First-principles data

1. BaSrZr2O6 in Cmmm: DFT (PBEsol) volume 14.2 Å³/atom
2. AlB$_{5}$N$_{6}$ in #189, -1.5% uniaxial strain along [1-100]: PBE+D3(BJ) hole mass (harmonic mean over directions) 1.006 m_e, energy relative to the unstrained cell 4.573 meV/atom, uniaxial stress, positive in tension -10.22 GPa
3. HfTiSi$_{2}$O$_{8}$ in #6: DFT (PBE) lattice constant a 4.450 Å, lattice constant b 2.917 Å, lattice constant c 9.083 Å, density 5.782 g/cm³, mean distance to the nearest neighbour 1.856 Å, β of the conventional cell 90.06 °
4. hcp Cs: rSCAN (remark: doubtful: it includes the strain energy of another functional's geometry) energy relative to the bcc structure 2.01 meV/atom
5. SnSiC$_{2}$ in #160, on the lattice of PbSiC2: DFT (PBEsol) mean distance to the nearest neighbour 1.993 Å, mean distance from the Sn site to its 4 nearest neighbours 2.172 Å
6. Sn$_{2}$Si$_{3}$Ge$_{5}$ in #44, +1.5% uniaxial strain along [010]: DFT (r2SCAN) computed band gap 0.40 eV
7. TiSiC$_{2}$ in #156, at 3 GPa: GLLB-SC hole mass (harmonic mean over directions) 0.688 m_e
8. In$_{5}$GaSe$_{6}$, sheet: DFT-LDA computed smallest direct gap 1.767 eV
9. Hf$_{3}$Zr$_{2}$S$_{3}$Se$_{7}$ in #156, +0.75% biaxial strain in the (0001) plane: rVV10 energy relative to the unstrained cell 1.227 meV/atom, mean in-plane stress, positive in tension 1.017 GPa
10. Ba$_{2}$ZrTiO$_{6}$ in #123, -3% biaxial strain in the (001) plane: PET-OMat-S (machine-learned potential) volume 13.6 Å³/atom
11. Ti$_{2}$SiGe in #10, +3% biaxial strain in the (001) plane, other dimensions held: DFT (PBE) (remark: without LO-TO splitting) highest zone-center phonon frequency 297 cm-1
12. Zr$_{5}$AgSb$_{3}$ in #193: DFT (PBEsol) density of states within about 0.4 eV of the Fermi level 0.658 states/eV per atom
13. BaCaZr$_{2}$O$_{6}$ in #63: rigid-ion Morse (force field) lowest optical phonon at the zone centre (negative if imaginary) 67.10 cm⁻¹
14. HfTiSn$_{2}$S$_{8}$ in #12, +1.5% shear strain between [100] and [010]: DFT (PBE) energy relative to the unstrained cell 0.438 meV/atom, shear stress 0.403 GPa
15. LaOCl in #129, on the lattice of YOCl: DFT (PBE) lowest optical phonon at the zone centre (negative if imaginary) 126.9 cm⁻¹, mean electronic relative permittivity 4.623, long-wavelength refractive index (mean over directions) 2.150, birefringence (extraordinary less ordinary index) -0.024
16. TiWO$_{5}$ in #6, -2.4% uniaxial strain along [001]: PET-MAD-S 1.6 (machine-learned potential) energy relative to the unstrained cell 2.583 meV/atom, uniaxial stress, positive in tension -3.064 GPa